Computed values

At the DFT (PBEsol) level, Mn2SSe [P3m1] (remark: not the ground state) shows a Fermi-surface average of vF of 1.725 10⁵ m/s and a largest single-site spin moment (m_max) of 4.318 Bohr magnetons.
At the DFT (PBEsol) level, AgZn [P4/mmm] (started as Cmmm) (remark: doubtful) shows a Fermi-surface average of vF of 14.11 10⁵ m/s.
At the PW91 level, CdSe [Fm-3m] (+2.4% uniaxial strain along [111]) shows a Fermi-surface average of vF of 4.214 10⁵ m/s, a strain energy of 2.785 meV atom⁻¹ and a uniaxial stress σ (positive in tension) of 1.623 GPa.
At the WC level, AlCu [P4/mmm] (remark: doubtful) shows a Fermi-surface average of vF of 8.986 10⁵ m/s.
At the DFT-LDA level, CeS [Fm-3m] shows a Fermi-surface average of vF of 1.424 10⁵ m/s.
At the DFT (r2SCAN) level, La3Sc [Imm2] shows a Fermi-surface average of vF of 1.934 10⁵ m/s.
At the DFT (PBEsol) level, AuCu I (remark: doubtful) shows a Fermi-surface average of vF of 9.045 10⁵ m/s.
According to RPBE, δ′-NNb [P63/mmc] (remark: doubtful) has a Fermi-surface average of vF of 4.241 10⁵ m/s.
At the PW91 level, simple cubic As shows a Fermi-surface average of vF of 16.32 10⁵ m/s.
According to DFT (PBE), Mg2Pt [Fm-3m] (remark: doubtful) has a Fermi-surface average of vF of 9.732 10⁵ m/s.
According to DFT (PBE), hcp Ir [P63/mmc] (-3% biaxial strain in the (11-20) plane) (remark: doubtful) has a Fermi-surface average of vF of 4.960 10⁵ m/s.
According to RPBE, SiSn [P-3m1] has a Fermi-surface average of vF of 4.569 10⁵ m/s.
According to DFT (PBEsol), B2 CuPd [Pm-3m] has a Fermi-surface average of vF of 3.709 10⁵ m/s.
According to DFT-LDA, GeSiSn2 [R3m] (-3% uniaxial strain along [0001]) (remark: doubtful) has a Fermi-surface average of vF of 4.401 10⁵ m/s.
According to DFT-LDA, LaIn3 [Pm-3m] (remark: doubtful) has a Fermi-surface average of vF of 6.015 10⁵ m/s.
At the WC level, L10 NiCu [P4/mmm] shows a Fermi-surface average of vF of 2.919 10⁵ m/s.
At the DFT (PBE) level, NbVP2 [Imm2] (-1.5% biaxial strain in the (001) plane) shows a Fermi-surface average of vF of 2.585 10⁵ m/s, a strain energy of 7.492 meV atom⁻¹ and an avg. in-plane stress (+ = tension) of -5.392 GPa.
At the DFT (PBE) level, body-centered cubic Ag shows a Fermi-surface average of vF of 13.63 10⁵ m/s, a C11 of 83.42 GPa, a C12 of 92.15 GPa and a C44 of 53.32 GPa.
According to DFT (PBE), HfN [P63/mmc] (remark: doubtful) has a Fermi-surface average of vF of 4.980 10⁵ m/s.
According to DFT (PBE), AlIn2 [I4/mmm] (remark: doubtful) has a Fermi-surface average of vF of 10.13 10⁵ m/s.
According to DFT (PBE), InGaNSb [P3m1] (remark: doubtful) has a Fermi-surface average of vF of 4.015 10⁵ m/s.
At the DFT (PBE) level, Gd2PSe [R-3m] (+0.5% biaxial strain in the (0001) plane) shows a Fermi-surface average of vF of 4.048 10⁵ m/s and a largest single-site spin moment (m_max) of 6.933 Bohr magnetons.
At the WC level, CoFe [Pm-3m] (+3% uniaxial strain along [111]) (remark: doubtful) shows a Fermi-surface average of vF of 3.560 10⁵ m/s.
According to DFT (r2SCAN), CuTa [Cmcm] (remark: doubtful) has a Fermi-surface average of vF of 3.702 10⁵ m/s.
At the WC level, NTa [P63/mmc] (remark: doubtful) shows a Fermi-surface average of vF of 4.949 10⁵ m/s.
According to DFT (PBEsol), HfN2Zr [P-6m2] (remark: doubtful) has a Fermi-surface average of vF of 4.978 10⁵ m/s.
At the PBEsol+SOC level, HgIn [P-6m2] (remark: doubtful) shows a Fermi-surface average of vF of 11.46 10⁵ m/s.
According to LDA (VWN), WSeTe [P3m1] has a Fermi-surface average of vF of 3.369 10⁵ m/s.
According to PBE+rVV10L, hexagonal close-packed Sn (remark: doubtful) has a Fermi-surface average of vF of 12.81 10⁵ m/s.
According to DFT (PBEsol), CaHoPd2 [Fm-3m] (+3% biaxial strain in the (001) plane, other dimensions held) (remark: not the ground state) has a Fermi-surface average of vF of 0.976 10⁵ m/s, a spin polarisation in the vicinity of the Fermi level of -85.16 %, a largest single-site spin moment (m_max) of 3.521 Bohr magnetons, a strain energy of 16.89 meV atom⁻¹ and an avg. in-plane stress (+ = tension) of 4.283 GPa.
According to DFT (PBE), CoAuAg2 [Pmm2] (on the lattice of IrAuAg2) (remark: doubtful) has a Fermi-surface average of vF of 2.463 10⁵ m/s.
According to DFT (PBE), AgIr [R-3m] has a Fermi-surface average of vF of 3.463 10⁵ m/s, a spin polarisation in the vicinity of the Fermi level of -13.91 % and a largest single-site spin moment (m_max) of 0.392 Bohr magnetons.